Simulation summary

[HSE06 on r2SCAN geometries] a-InGaZnO (In:Ga:Zn = 2:2:1), Ga atom (bonded to 4 O; 3.98 Å from the defect) at interstitial H (charge +1; as a hydroxyl; nearest metals Ga at 2.4 Å, In at 2.5 Å, Zn at 2.8 Å, Ga at 2.9 Å and In at 3.4 Å) (remark: such values missed their lab check; a learned potential made the glass): C_Q(⁷¹Ga) = -19.7 MHz
[harmonic transition-state theory on r2SCAN+rVV10//rev-vdW-DF2] Al–N(CH₃)₂ bond cleavage in Al(N(CH₃)₂)(Cp)* to give Al(Cp)* and N(CH₃)₂* on the Al/Rh-terminated (110) surface of RhAl (remark: the same calculation in rev-vdW-DF2 missed its lab check on barriers): log10 of the forward rate constant in s⁻¹ at 200 °C = 7.0, log10 of the forward rate constant in s⁻¹ at 300 °C = 8.0, log10 of the forward rate constant in s⁻¹ at 400 °C = 8.7, log10 of the reverse reaction rate per site in s⁻¹ at unit coverages and 300 °C = 6.5
[DD-RSH-CAM] tausonite (strontium titanate), W on the Ti site (remark: a charge may not be stable): emission linewidth at 300 K for hole capture by the +1 charge state = 0.78 eV
[harmonic transition-state theory on RPBE//rev-vdW-DF2] the reaction Al(C2H5)3* → Al(C2H5)2* + C2H5* on Al/Co-terminated CoAl(110) (remark: no saddle, as the path falls straight to the products): log10 of the forward rate constant in s⁻¹ at 200 °C = 11.8, log10 of the forward rate constant in s⁻¹ at 300 °C = 11.8, log10 of the forward rate constant in s⁻¹ at 400 °C = 11.9, log10 of the reverse reaction rate per site in s⁻¹ at unit coverages and 300 °C = 7.9, base-10 logarithm of the reactive sticking coefficient at 300 °C = -4.9
[r2SCAN+rVV10] freestanding (011)-oriented HfO₂ thin film 8 cation layers thick, cut from the ferroelectric orthorhombic Pca2_1 phase, 1×2 slab, polar c axis, OH⁻ and H⁺ adsorbed on the positive and negative faces respectively, 1 of each per 74 Å² cell (remark: not checked against measurements; includes the effect of the field from its faces' net charge): surface excess stress per side of the slab, parallel to the 5.22 Å cell axis (negative if compressive) = -0.81 N/m, surface excess stress per side of the slab, at right angles to the 5.22 Å cell axis (negative if compressive) = 3.42 N/m, absolute excess shear stress per surface along the 5.22 Å lattice vector = 0.13 N/m
[r2SCAN meta-GGA] P21/c HfO₂ with 3.12% of the cations replaced by Ca and 6.25% by Nb, cell and ions relaxed to zero stress, single Hf₂₉Nb₂CaO₆₄ SQS cell (remark: not checked against measurements): mean optical dielectric constant = 4.64
[r2SCAN meta-GGA] amorphous In-Zn oxide (In:Zn = 1:2), In atom (neighbours O at 2.10, 2.16, 2.19, 2.20 and 2.23 Å; nearest metal Zn at 2.95 Å; 2.63 Å from the defect) at an O vacancy holding one H (charge 0; as H on metal; the missing O was bonded to 1 In and 3 Zn; nearest metals In at 1.9 Å, Zn at 1.9 Å, In at 2.4 Å, In at 2.6 Å and Zn at 3.2 Å) (remark: a learned potential made the glass; it may ionize in a larger cell; this form is never the stable one in HSE06): spin-up minus spin-down s-electron count in the atomic PAW sphere = 0.002 electrons, p component of the local spin magnetization in the PAW sphere = 0.001 electrons, l = 2 spin population in the atom's PAW augmentation sphere = 0.001 electrons
[optB88-vdW//r2SCAN+rVV10] amorphous SiO2 with 4.1 OH per nm², reaction O-[C4H12NSi]* + HfCl4 → O-HfCl3* + [C4H12NSi]Cl at a full inhibitor layer of bis(dimethylamino)dimethylsilane (bound by SiMe2(NMe2)2 + H* → SiC4H12N* + C2H7N; 2.1 per nm²), less one molecule per cell,, 1.45 nm² cell (remark: not checked against measurements; one patch of a glass that a learned potential made; the reference layer relaxed to a lower form; the slab has a lower form): transition-state energy relative to the separated reactants = 0.54 eV, barrier height measured from the adsorbed state = 1.61 eV, final-state energy with products adsorbed, relative to reactants at infinite separation = -0.35 eV, overall energy change of reaction from isolated reactants to isolated products = 0.09 eV
[rev-vdW-DF2 on r2SCAN+rVV10 geometries] SiCO glass without hydrogen (carbon content 9 at.%, represented by Si₄₂C₁₀O₆₄), one CH4 molecule (remark: not checked against measurements; the glass is a bond-switching model): activation energy for permeation, from the gas phase to the top of the easiest path through the glass (median of 5 cells) = 1.36 eV, migration barrier from the lowest-energy site to the highest saddle point on the most favorable path through the glass, median across 5 simulation cells = 1.73 eV
[rev-vdW-DF2] TiCl₄ on unpassivated, bare Ir(111), adsorbed as the whole molecule, 0.98 per square nanometre (remark: the same calculation in r2SCAN+rVV10 missed its lab check): adsorption energy E_ads (negative = exothermic) = -1.91 eV
[scalar-relativistic CCSD(T)] isolated neutral Se–Ag atom pair, lowest-energy state found, zero impact parameter, as a function of c.m. collision energy (remark: not checked against measurements): apsis of the collision at 1 eV = 1.865 Å, apsis of the collision at 3 eV = 1.770 Å, apsis of the collision at 10 eV = 1.592 Å, apsis of the collision at 30 eV = 1.375 Å, apsis of the collision at 100 eV = 1.120 Å, apsis of the collision at 300 eV = 0.894 Å
[r2SCAN meta-GGA] amorphous InGaZnO₄, In atom (neighbours O at 2.04, 2.09, 2.09 and 2.60 Å; nearest metal Ga at 3.20 Å; 1.72 Å from the defect) at an O vacancy (charge +1; the missing O was bonded to 2 In and 1 Ga; nearest metals In at 1.7 Å, Ga at 1.9 Å, In at 2.3 Å, Ga at 3.7 Å and Ga at 3.7 Å) (remark: a learned potential made the glass; this form is never the stable one in HSE06): spin-up minus spin-down s-electron count in the atomic PAW sphere = 0.034 electrons, p component of the local spin magnetization in the PAW sphere = 0.053 electrons, l = 2 spin population in the atom's PAW augmentation sphere = 0.012 electrons
[r2SCAN+rVV10] InCl₃/wz-ZnO(101̄0), hydroxylated (terminal OH: 3.0 nm⁻², bridging OH: 3.0 nm⁻², H₂O: 3.0 nm⁻²), adsorbed as the whole molecule, 0.75 per square nanometre (remark: not checked against measurements; counts from the monomer, though the vapour can be largely dimers; a bond of the surface opens): adsorption energy E_ads (negative = exothermic) = -2.42 eV
[transition-state theory on PBE0-D3(BJ)] gas-phase reaction NiCp2 + H2O → NiCp(OH) + CpH (remark: not checked against measurements; the saddle lies below the separated products; the barrier from the reactants' complex may be much higher): base-10 logarithm of the per-molecule reaction rate in s⁻¹ at 200 °C and p(co-reactant) = 100 Pa = -7.1, base-10 logarithm of the per-molecule reaction rate in s⁻¹ at 300 °C and p(co-reactant) = 100 Pa = -5.3, base-10 logarithm of the per-molecule reaction rate in s⁻¹ at 400 °C and p(co-reactant) = 100 Pa = -4.0
[detailed balance with unit sticking on rev-vdW-DF2] Si₃H₈ adsorbate on CoSi₂(111), Si-terminated (remark: this method missed its lab check on binding energies; an adsorbed state has a lower form, perhaps behind a barrier): common logarithm of the desorption rate coefficient k_des in s⁻¹ at 200 °C = 11.6, common logarithm of the desorption rate coefficient k_des in s⁻¹ at 300 °C = 12.3, common logarithm of the desorption rate coefficient k_des in s⁻¹ at 400 °C = 12.9
[transition-state theory on rev-vdW-DF2//r2SCAN+rVV10] clean (111) surface of platinum, reaction MoOCl4 → MoOCl3* + Cl*, 1.07 nm² supercell, gas pressure 10 Pa (remark: this method missed its lab check on sticking probabilities; an upper limit; its electronic state is in doubt; no saddle was found): log10 of the reaction probability at 250 °C = 0.0
[r2SCAN-D4/SMD//B3LYP-D4 with no outer waters] aqueous conversion of [Cu(C6H6O7)(H2O)3] (octahedral, doublet, ligand bound by 1 alcohol OH and 2 carboxyl O, protonated at carboxyl O and coordinated alcohol O) to [Cu(C6H6O7)(H2O)2] (square pyramidal, doublet, ligand bound by 1 alcohol OH and 2 carboxyl O, protonated at carboxyl O and coordinated alcohol O), balanced by liquid water; ligand, in any protonation state: citrate (remark: not checked against measurements): change in standard Gibbs free energy at 25 °C = -3.4 kJ mol⁻¹
[ωB97M-V//ωB97X-D3(BJ)] gas-phase dissociation Zr(MeCp)2(OMe)⁺ → Zr(MeCp)(OMe)⁺ + MeCp (remark: not checked against measurements): dissociation energy at 0 K = 4.55 eV
[rev-vdW-DF2] solid Mo(C5Me5)(CH2SiMe3)O2 (CH2SiMe3 has SMILES C[Si](C)(C)[CH2-]), molecular crystal, space group Pnma, 4 formula units per primitive cell, hypothetical packing copied from the W analogue (remark: this method missed its lab check on differences between like compounds; this functional's sublimation energies depend on the pseudopotentials): static energy of sublimation ΔE_sub, phonons and molecular vibrations excluded = 126.6 kJ mol⁻¹, estimated sublimation enthalpy ΔH_sub at 298 K (static ΔE_sub − 2RT) = 121.6 kJ mol⁻¹, intermolecular cohesive energy (molecules fixed in their crystal conformation) = 136.0 kJ mol⁻¹, energy change on relaxing an isolated molecule from its crystal geometry = -9.5 kJ mol⁻¹
[rev-vdW-DF2] CH₃C adsorbed on W(110), A = 1.14 nm² (remark: the surface itself rearranges; at best metastable in rev-vdW-DF2; a forced packing, past saturation): E_form per adsorbate (mean, 12.3 nm⁻², reference states CH₄(g), H₂(g)) = 2.01 eV
[harmonic transition-state theory on r2SCAN+rVV10//rev-vdW-DF2] HfCl₄* + H* → HfCl₃* + HCl* step on the (100) surface of HfN with mixed Hf/N termination (remark: the same calculation in rev-vdW-DF2 missed its lab check on barriers; the program warned about an electronic state; freeing the products takes more than this barrier; probably too high; only an estimate, as no saddle converged; a reactant or product has no intact minimum): log10 of the forward reaction rate per site in s⁻¹ at unit coverages and 200 °C = -19.5, log10 of the forward reaction rate per site in s⁻¹ at unit coverages and 300 °C = -13.5, log10 of the forward reaction rate per site in s⁻¹ at unit coverages and 400 °C = -9.2
[ωB97M-V//ωB97X-D3(BJ)] gaseous InMe2(SiCl3), name: dimethyl(trichlorosilyl)indium: indium 5p content of the orbital containing the added electron in the relaxed negative ion = 50 %, indium 5s content of the orbital containing the added electron in the relaxed negative ion = 19 %, carbon 2p content of the orbital containing the added electron in the relaxed negative ion = 8 %, contribution from outside the free atoms' occupied shells to the extra electron's orbital in the optimised anion = 8 %, r.m.s. radius of the attached electron's orbital in the geometry-optimised anion = 2.2 Å
[scalar-relativistic MP2] an isolated pair of neutral Ar atoms, lowest electronic state found, relative to the separate atoms (remark: the same calculation in r2SCAN missed its lab check on noble gases' repulsion below 80 eV): interatomic potential at 1.2 Å = 46.76 eV, interatomic potential at 1.3 Å = 35.98 eV, interatomic potential at 1.4 Å = 27.82 eV, interatomic potential at 1.5 Å = 20.98 eV, interatomic potential at 1.6 Å = 15.73 eV, interatomic potential at 1.8 Å = 8.544 eV
[ωB97X-D3(BJ)] reactant-side complex (gas-phase silylation, RhCl(CO)₂ + Si₂H₆ → Rh(SiH₃)(CO)₂ + SiH₃Cl), singlet spin state: Si–Cl separation for the bond created by the reaction = 3.81 Å, Mayer bond order of the Si–Cl bond formed in the reaction = 0.00
[rev-vdW-DF2] Pd substitutional at the S site of freestanding single-layer 2H-WS₂ (remark: a lower bound, as the guest's own compounds aren't counted; not checked against measurements): E_f (q = 0, W-rich, μ_Pd = μ(fcc Pd)) = 1.51 eV, E_f (q = 0, S-rich, μ_Pd = μ(fcc Pd)) = 2.75 eV
[transition-state theory on RPBE//r2SCAN+rVV10] amorphous Si2N2O with 1.7 NH2, 3.4 OH and 3.4 NH per nm², reaction NH2* + H2O2 → OOH* + NH3 (surface group's replacement), surface supercell of 1.18 nm² (remark: not checked against measurements; its edge-sharing tetrahedra may be unusually reactive; one patch of a glass that a learned potential made): log10 of the rate in s⁻¹ per unoccupied site for gas-phase reactant at 1 Torr crossing the barrier at 100 °C = -15.1, log10 of the rate in s⁻¹ per unoccupied site for gas-phase reactant at 1 Torr crossing the barrier at 200 °C = -11.9, log10 of the rate in s⁻¹ per unoccupied site for gas-phase reactant at 1 Torr crossing the barrier at 300 °C = -9.9, log10 of the rate in s⁻¹ per unoccupied site for gas-phase reactant at 1 Torr crossing the barrier at 400 °C = -8.4, log k (base 10, s⁻¹) referenced to the adsorbed state, T = 100 °C = -5.7, log k (base 10, s⁻¹) referenced to the adsorbed state, T = 200 °C = -2.2
[a collision-limit estimate on ωB97M(2)//PBE0-D3(BJ)] gas-phase reaction BaEt2 → BaEt + Et (remark: not checked against measurements): log10 of an upper bound on the high-pressure rate constant in s⁻¹ at 200 °C = -0.1, log10 of an upper bound on the high-pressure rate constant in s⁻¹ at 300 °C = 3.3, log10 of an upper bound on the high-pressure rate constant in s⁻¹ at 400 °C = 5.7
[HSE06 on r2SCAN+rVV10 geometries] freestanding anatase (I41/amd) TiO₂ (112) slab with 6 cation layers, H₂O uptake: 4 per 29 Å² per face (remark: not checked against measurements; some molecules are loosely bound and turn easily; sensitive to the arrangement of H; the k-mesh can miss a band edge): electron affinity from the bulk CBM, averaged over both surfaces = 4.39 eV
[r2SCAN meta-GGA] a-InGaZnO (In:Ga:Zn = 3:1:1) with one O atom replaced by N, charge -1, as a nitride ion, with N bonded to In at 2.09 Å, In at 2.10 Å, In at 2.12 Å, In at 2.21 Å (remark: a learned potential made the glass): largest harmonic vibrational wavenumber with only the defect atoms free to move = 672 cm^-1, atoms-in-molecules (AIM) charge on that nitrogen atom = -1.53 e
[binary-encounter-Bethe (BEB) theory on Hartree-Fock orbitals with an ωB97M-V threshold] gaseous SbO(OH)2, name: dihydroxooxoantimony (remark: not checked against measurements): electron-impact ionisation rate coefficient for Maxwellian electrons at kT = 2 eV = 1.1e-16 m³/s, electron-impact ionisation rate coefficient for Maxwellian electrons at kT = 3 eV = 1e-15 m³/s, electron-impact ionisation rate coefficient for Maxwellian electrons at kT = 5 eV = 7.9e-15 m³/s, electron-impact ionisation rate coefficient for Maxwellian electrons at kT = 10 eV = 4.7e-14 m³/s
[PBEsol on rescaled r2SCAN geometries] Al (aluminum) (space group Fm3̄m), suspended 0.46 nm diameter [110]-oriented nanowire, 3 atoms per unit cell (remark: not checked against measurements): energy per atom relative to the bulk crystal at 0 K = 1.209 eV atom⁻¹, excess energy normalized by the nominal surface area at 0 K = 1.40 J m-2
[RPBE] Al substituting for Sc at the asymmetric 35.4° grain boundary (1 -4 1)/(-11 -4 5) (Σ27) in L12 Al3Sc, lowest arrangement found, 3.76 antisite atoms per nm² (remark: not checked against measurements): per-antisite average segregation energy relative to a bulk Al₃Sc substitutional site (negative values favour segregation) = -1.00 eV